Compound	Space group	Case	Theory	Remark	Result
N_O in a-InGaZnO4	-	at an O site originally bonded to Ga at 1.88 Å, Zn at 2.06 Å, Ga at 2.15 Å, In at 2.18 Å	r²SCAN	a learned potential made the glass; not checked against measurements, and a related check on crystals missed; one site in one model; may include the glass's own relaxation; includes a lasting rearrangement of the glass	(1+/1−) level relative to the valence band maximum 0.48 eV
monoclinic HfO2	P21/c	C on O's site, on the O site with 4 Hf neighbours at a mean 2.20 Å, net spin 1 μB at charge -1 and 0 μB at charge -2	HISS	one charge is never the lowest (negative U); the host also self-traps holes; such values missed their lab check	vertical emission energy for radiative hole capture at charge state -2 2.64 eV; vertical photoionization energy for hole emission from charge state -1 4.73 eV
amorphous In-Ga-Zn-O (In:Ga:Zn = 2:1:2)	-	O atom (bonded to 2 In, 1 Ga and 1 Zn at 1.90 to 2.26 Å), quenched structure 4, no defects	r2SCAN with semicore states	such values missed their lab check; a learned potential made the glass	C_Q(¹⁷O) 0.90 MHz
Si3N4/Al0.25Ga0.75N stack with interfaces on the polar Al0.25Ga0.75N faces	-	N atom (bonded to 1 Si at 1.88 Å, 1 Al at 1.89 Å and 2 Ga at 1.98 to 2.04 Å; 5.2 Å from the defect's centre; 0.7 Å into the Al0.25Ga0.75N from the interface at the N face (000-1) of Al0.25Ga0.75N) at an N vacancy (charge -1; 1.8 Å into the amorphous Si3N4 from the interface at the N face (000-1) of Al0.25Ga0.75N) in a stack	PBEsol ΔSCF on HSE06 geometries	atoms' shifts narrowly missed their lab check; one small model of the interface	XPS binding-energy shift of N 1s from the same atom's defect-free value 1.56 eV; N 1s core-level shift in the initial-state approximation, with respect to the same atom in the absence of the defect 1.60 eV; contribution of final-state screening to the nitrogen 1s XPS shift compared with the same atom without the defect -0.04 eV
tantalum nitride Ta2N	P-31m	Li interstitial	r²SCAN	-	Bader charge on Li 0.73 e; local magnetic moment on Li 0.0 Bohr magnetons; defect relaxation volume 6.5 Å³; shortest lithium-nitrogen distance 2.18 angstrom; shortest lithium-tantalum distance 2.23 angstrom
pseudomorphic Rh on monolayer h-BN	-	-	r2SCAN+rVV10	this method missed its lab check on wetting	wetting energy per atom for monolayer 1 (relative to unstrained bulk metal, negative if wetting is favorable) 1.81 eV; differential formation energy per atom of monolayer 2 (reference: unstrained bulk metal) 0.19 eV; differential formation energy per atom of monolayer 3 (reference: unstrained bulk metal) 0.43 eV; difference in surface energy between the 1 ML-covered and clean substrate, film atoms referenced to the bulk metal 5.37 J/m²; monolayer binding energy per adatom, relative to atoms in vacuum, for the first ML (> 0 if bound) 3.97 eV
the reaction HBr* → Br* + H* on Si-terminated C54-TiSi2(111) precovered with 18.4 Si per nm²	-	1.36 nm² cell	optB88-vdW//rev-vdW-DF2	the same calculation in rev-vdW-DF2 missed its lab check on clean surfaces' barriers; the surface itself rearranges; the layer rearranges into a lower form than its reference; the layer is metastable; a lower path, on which other bonds change too, may exist	E_a,app (from the gas-phase reactant) -0.47 eV
Hf_Ta defect 4.2 Å beneath the Si-terminated (10-12) surface of TaSi2	-	-	BEEF-vdW on rescaled rev-vdW-DF2 geometries	the same calculation in rev-vdW-DF2 missed its lab check on pure metals	substitutional formation energy E_form (Hf supplied by solid hafnium, Ta removed to solid tantalum) 0.07 eV
gaseous WCl3Br2⁻	-	triplet, anion of: dibromotrichlorotungsten	ωB97X-D3(BJ)	-	distance from central W to ligand Cl 2.278 angstrom; distance from central W to ligand Br 2.532 angstrom; Br–W–Br interatomic angle 180 °; θ_Br-W-Cl 90 °; Cl–W–Cl interatomic angle 120 °
non-crystalline Ga-Zn oxide of metal composition Ga:Zn = 1:1	-	Zn atom (with a share of the trapped electrons; neighbours O at 1.96, 2.01 and 2.21 Å; nearest metal Ga at 2.38 Å; 1.82 Å from the defect) at an O vacancy holding one H (charge -1; as H on metal; the missing O was bonded to 2 Ga and 2 Zn; nearest metals Ga at 1.3 Å, Zn at 1.8 Å, Zn at 2.1 Å, Zn at 3.2 Å and Zn at 3.4 Å)	HSE06 ΔSCF on r2SCAN geometries	not checked against measurements; a learned potential made the glass; metals trap two of the electrons, and in HSE06 such forms are almost never as stable as charge +1; without the cell's charged background, about 0.2 eV higher per unit of positive charge	zinc 2p core-level binding energy minus its mean value in the film without defects -0.55 eV
one N atom replacing one O atom in amorphous In-Ga oxide (In:Ga atomic ratio 1:2)	-	O site originally coordinated by three Ga atoms at 1.88, 1.91 and 1.95 Å	DD-PBE0	a learned potential made the glass; not checked against measurements, and a related check on crystals missed; a single hole may be bound too weakly; one site in one model	U_eff 0.09 eV
Ir(111), with a quarter layer of O in fcc hollows (2×2)	-	S atom (in F2S; bonded to 2 F, and to O and Ir of the surface) of reacted SF4 (split into F2OS (with O from the slab, on Ir) and 2 × F (on Ir)), coverage 0.98 per nm²	r2SCAN ΔSCF on r2SCAN+rVV10 geometries	its lab check passed, but had no case like this; other products may be lower	S 2p3/2 binding energy (referenced to the Fermi level, calibrated to one measured line) 167.52 eV